With HSE06, we obtain for a substitutional silicon defect (Si_C) near the Al2O3-on-SiC interface (4H polytype, (0001) plane) (3.2 Å into the 4H-SiC from interface 2, the C face, (000-1), of 4H-SiC against Al2O3, at a site bonded to 4 Si) (remark: one site in one model; this method missed its lab check) a (0/-2) charge transition level above the VBM of amorphous Al2O3 of 4.91 eV and an EC − Et (0/-2, a-Al2O3) of 0.53 eV. Calculations on an In atom (neighbours O at 2.14, 2.21, 2.21, 2.21, 2.28 and 2.29 Å; nearest metal Ga at 3.05 Å; 3.4 Å from the defect) at interstitial H (charge +1; as a hydroxyl; nearest metals Zn at 2.3 Å, Ga at 2.5 Å, In at 2.6 Å, In at 3.4 Å and In at 3.4 Å) in amorphous mixed oxide of indium, gallium and zinc in the atomic proportions 4:1:1 with r2SCAN (remark: such values missed their lab check, which had only other elements; a learned potential made the glass; includes a lasting rearrangement of the glass) yield a ¹¹⁵In quadrupolar coupling constant C_Q of 204 MHz and a quadrupole asymmetry parameter η of 0.81. Calculations on an In atom (bonded to 5 O; to 6 O without the defect; 2.70 Å from the defect) at an O vacancy (charge 0; the missing O was bonded to 3 In and 1 Ga; nearest metals Ga at 1.6 Å, In at 1.8 Å, In at 2.6 Å, In at 2.7 Å and Ga at 3.2 Å) in amorphous mixed oxide of indium, gallium and zinc in the atomic proportions 1:4:1 with LAK on r2SCAN geometries (remark: such values missed their lab check, which had only other elements; a learned potential made the glass; the sign means little, as η is near 1) yield a ¹¹⁵In quadrupolar coupling constant C_Q of -129 MHz. Calculations on the reaction Pt(CH3)3(Cp)* + O* → Pt(cyclo[CCHCHCHCH])(CH3)3* + OH* on Pt(111) with harmonic transition-state theory on optB88-vdW//rev-vdW-DF2 (remark: the same calculation in rev-vdW-DF2 missed its lab check on barriers) yield a log10 of the forward rate constant in site⁻¹ s⁻¹ at 200 °C and unit coverages of 5.4, a log10 of the forward rate constant in site⁻¹ s⁻¹ at 300 °C and unit coverages of 6.8 and a log10 of the forward rate constant in site⁻¹ s⁻¹ at 400 °C and unit coverages of 7.7. Calculations on Zn_{i} in InAl3As4 in P-43m (an ordered alloy) with HSE06 (remark: a further charge may be stable; a lower state may be missing; this method missed its lab check) yield a highest stable charge state of 2 e and a minimum stable charge state of 0.00 e. With RPBE on rescaled r2SCAN geometries, we obtain for a substrate-free layer, 0.71 nm thick, parallel to the (0001) plane of tungsten carbide in P-6m2 (5 atomic layers, both faces W-terminated, with 6.8 F atoms/nm² adsorbed in an ordered layer on the top face) (remark: this method missed its lab check on elements' work functions) a (Φ_top + Φ_bottom)/2 of 4.35 eV. Calculations on dissolved Y in ZrSi2 in Cmcm (rich limits set by the pure elements or spontaneous vacancies, ignoring other compounds) with optB86b-vdW on r2SCAN geometries (remark: the same calculation in r2SCAN missed its lab check) yield an equilibrium activation energy for diffusion by the Zr vacancy mechanism, relative to its most stable site (Zr-rich limit) of 8.61 eV and an equilibrium activation energy for diffusion by the Zr vacancy mechanism, relative to its most stable site (Si-rich limit) of 6.60 eV. With r2SCAN+rVV10//rev-vdW-DF2, we obtain for CH3CO adsorbate on Al/Cu-terminated η2-CuAl(001) slab (axes b < c < a) (remark: the same calculation in rev-vdW-DF2 missed its lab check) a formation energy taking CH4(g), H2O(g) and H2(g) as reference states of 1.56 eV. Calculations on P on S's site in zinc-blende ZnS in F-43m (charge +3, C1 symmetry, local vibrational mode: the highest of 4 found about its light atoms, mainly a stretch of S-P) with RPBE at r2SCAN's lattice (remark: the defect has a further local mode, which wasn't calculated; the cell may be too small) yield a harmonic frequency calculated in the 64-atom host supercell with one k-point of 430 cm^-1. Calculations on a short-circuited NbN(111)/Al0.86Sc0.14N(0001)/NbN(111) capacitor with a wurtzite film and Nb-terminated electrodes (8 cation planes thick, ordered alloy with zigzag chains of the rarer cation, rock-salt NbN strained to fit the film, abrupt single-domain model, at the interface that the polarization points toward) with r2SCAN+rVV10 (remark: not checked against measurements) yield a d(outermost film cations–first electrode plane) of 2.61 Å, a buckling Δz of the first electrode plane of 0.62 Å, a Q_Bader/A of the electrode's nearer half of -0.70 e/nm², an average Bader charge of the film's outermost N atoms of -2.34 e and a furthest extent of the film's nitrogen beyond its last cation layer towards the electrode of -0.15 Å. With HSE06 on r2SCAN+rVV10 geometries, we obtain for polar orthorhombic (Pca21) Hf0.5Zr0.5O2 with Ba on 3.12% of the cation sites and Ta on 6.25% of the cation sites (stress-free, one quasi-random Zr15Hf14Ta2BaO64 cell, uniform polarization reversal with oxygen crossing the cation planes, through Pbcm) (remark: not checked against measurements) a polarization switching barrier of 158.0 meV per formula unit. Calculations on cadmium telluride in F-43m (in tension along [210], other stresses relaxed) with r2SCAN yield a dilatation at 15% applied strain in tension of 2.7 %, a dilatation at 17.5% applied strain in tension of 2.5 %, a dilatation at 20% applied strain in tension of 2.0 %, a dilatation at 22.5% applied strain in tension of 0.7 %, a dilatation at 25% applied strain in tension of -0.9 % and a dilatation at 27.5% applied strain in tension of -3.1 %. Calculations on aqueous-phase scission of the yttrium–oxygen bond in Y(OH)2(H2O)-OY(OH)2(H2O) (a molecular model for Y2O3) by the HF2⁻ ion (3 further explicit waters, etchant at 1 mol/L, a path on which the metal first binds the new group) with ωB97M-V/SMD//B3LYP-D4 (remark: this method missed its lab check; includes the metal's uptake of water; the metal may hold too few waters; forms with a further bridge, which can be much lower, were left out) yield an electronic energy of the reactant complex relative to the isolated reactants of -185.4 kJ mol⁻¹. Calculations on H2O adsorbed on Mo(321) with an F precoverage of 10.8 nm⁻² (1.11 nm² cell) with r2SCAN+rVV10//rev-vdW-DF2 (remark: the same calculation in rev-vdW-DF2 missed its lab check on clean surfaces; it binds differently on the clean surface) yield a change in adsorption energy relative to the clean surface (positive = weaker binding) of 0.39 eV. Calculations on an O atom (bonded to 1 H at 0.97 Å and 2 Si at 1.71 to 1.76 Å; bonded to the added H; 2.4 Å into the amorphous SiO2 from the interface) at interstitial H (charge +1; 3.3 Å into the amorphous SiO2 from the interface) in a stack of m-HfO2(001) on a-SiO2 with r2SCAN ΔSCF on HSE06 geometries (remark: atoms' shifts narrowly missed their lab check; one small model of the interface; includes this model's interface dipole) yield an O 1s XPS chemical shift from the mean line inside the monoclinic HfO2 layer of the defect-free stack of 5.57 eV. Calculations on an O atom (bonded to 2 In and 2 Zn; 3.20 Å from the defect) at interstitial H (charge +1; as a hydroxyl; nearest metals Ga at 2.2 Å, Zn at 2.4 Å, Zn at 2.4 Å, Zn at 2.5 Å and In at 2.7 Å) in amorphous InGaZnO4 cooled from the melt at 3 K/ps with r2SCAN (remark: not checked against measurements; a learned potential made the glass; without the cell's charged background, about 0.2 eV higher per unit of positive charge; with the core hole its sign may differ) yield an O 1s binding energy shift without final-state effects, relative to the O average in the defect-free film of -0.03 eV and a change in the atom's initial-state O 1s binding energy on introducing the defect of 0.20 eV. With PBEsol on r2SCAN geometries, we obtain for Zn_Zr in a-Ru50Zr50 (mean over sites) (remark: not checked against measurements; a learned potential made the glass; only 1 site gave a value; sites were chosen for an easy hop of the host's atom) a binding energy to a neighboring Zr vacancy (positive = attractive) of -0.03 eV and a hopping barrier to a neighbouring vacant Zr site of 0.29 eV. Calculations on the (Si_{Hf}–W_{Hf}) defect complex in monoclinic hafnium dioxide (charge -2, spin 1, about C1 symmetry, nucleus: Si with 3 O at 1.67 to 1.70 Å, part of the defect, 3.66 Å from the atom with the most spin) with PBEsol on HSE06 geometries (remark: may be spin-contaminated; the isotropic part lacks core polarization) yield an A_iso(²⁹Si) of 701 MHz and an axial component b of the ²⁹Si hyperfine tensor (A∥ = a + 2b) of 25.4 MHz. With r2SCAN + T-matrix and Boltzmann transport, we obtain for Sn on P's site in zinc-blende AlP in F-43m (charge +1, 2 unpaired electrons, no free-carrier scattering, 1e20 defects/cm³) (remark: this method missed its lab check on dopants that give free carriers; the defect's scattering is probably a little low; leaves out scattering by the defect's spin or reorientation; rough, as its electronic state depends on the k-points) a phonon heat conductivity at a temperature of 200 K of 36.0 W m⁻¹ K⁻¹, a phonon heat conductivity at a temperature of 400 K of 24.0 W m⁻¹ K⁻¹ and a phonon heat conductivity at a temperature of 600 K of 18.4 W m⁻¹ K⁻¹. With LC-ωPBE-D3(BJ)/SMD//B3LYP-D4, we obtain for the aqueous Ti(OH)F2-OTi(OH)3 + H3PO4 reaction (Ti–O cleavage, TiO2 cluster model) (3 further explicit waters, etchant at 1 mol/L, a path on which the metal first binds the new group) (remark: this method missed its lab check; includes the metal's uptake of water; the metal may hold too few waters; forms with a further bridge, which can be much lower, were left out) a free energy of the pre-reaction complex with respect to the isolated reactants at 25 °C of -22.4 kJ mol⁻¹, a ΔG of TS1 for Ti-O bond formation at 25 °C with respect to the separate reactants of -7.2 kJ mol⁻¹, a Gibbs free energy of the first intermediate (bond intact, new non-water ligand on the metal) relative to the separated reactants at 25 °C of -57.0 kJ mol⁻¹, a ΔG(separated reactants → transition state 2) for forming the Ti–O bond at 25 °C of -30.1 kJ mol⁻¹, a Gibbs energy of the 2nd intermediate with respect to the infinitely separated reactants at 25 °C (bond retained, new group other than water coordinated to the metal) of -48.9 kJ mol⁻¹ and a ΔG(separated reactants → TS3) at 25 °C with 2 H transfers in TS3 of -7.2 kJ mol⁻¹. Calculations on an O vacancy near the interface of amorphous SiO2 on β-Ga2O3(-201) (3.8 Å into the β-Ga2O3 from interface 2, at a site bonded to 3 Ga) with HISS (remark: one site in one model; shallow levels aren't counted) yield a most stable charge state q with Fermi level at the valence-band maximum of β-Ga2O3 of 2 e and a stable defect charge with Fermi energy at the conduction band bottom of β-Ga2O3 of 0.00 e. With optB88-vdW//rev-vdW-DF2, we obtain for H loss from SiHCl3* to give SiCl3* and H* on the Si-terminated (112) facet of tetragonal-phase WSi2 already carrying 12.9 O adatoms per nm² (1.24 nm² cell) (remark: not checked against measurements; the surface itself rearranges; may include a further rebuilding of the surface) a surface reaction energy ΔE, each adsorbate in its own cell of -0.32 eV. With r2SCAN+rVV10//rev-vdW-DF2, we obtain for the reaction cyclo[CCCHCHCHCH]* → CCHCHCHCHC* on Mo/Si-terminated tetragonal MoSi2(110) (remark: not checked against measurements) a surface reaction energy ΔE, each adsorbate in its own cell of -0.27 eV. Calculations on a free-standing 0.23 nm thick (0001) film of Ti in P63/mmc (1 atomic layer, 300 K, current along [1-100]) with RPBE on rescaled r2SCAN geometries (remark: not checked against measurements) yield a Sharvin conductance per width GSh/W at a Fermi-level offset of -0.2 eV of 4.96 G₀/nm, a Sharvin conductance per width GSh/W at a Fermi-level offset of -0.1 eV of 5.22 G₀/nm, a Sharvin conductance per width GSh/W at a Fermi-level offset of +0.1 eV of 5.08 G₀/nm and a Sharvin conductance per width GSh/W at a Fermi-level offset of +0.2 eV of 5.16 G₀/nm.